Computed values

| Formula | Method | First reactant's reacting In–F bond length [angstrom] | Mayer bond index for the In-F bond that reacts in the first reactant | In partial charge in the first reactant (Hirshfeld scheme) [e] | r(H-O) for the reacting bond of reactant 2 [angstrom] | Mayer bond order of the second reactant's reacting hydrogen–oxygen bond |
|---|---|---|---|---|---|---|
| the gas-phase protolysis InF3 + H2O2 → In(OOH)F2 + HF | ωB97X-D3(BJ) | 1.92 | 0.91 | 0.99 | 0.97 | 0.98 |